Simulation summary

## benzaldehyde adsorbed on bare W(110), coverage 0.88 per nm², intact
vdW-DF2 results
shortest O_ads–W_surf bond distance: 2.03 Å